Calculations on PdSeO4 in C2/c, no. 15 with DFT (PBEsol) yield a mean distance from the Se site to its 4 nearest neighbours of 1.692 Å. With r2SCAN meta-GGA, we obtain for VIrGa intermetallic in P-62m, no. 189 a lattice constant a of 7.204 Å, a lattice constant c of 2.796 Å, a density of 12.40 g/cm³ and a mean distance to the nearest neighbour of 2.572 Å.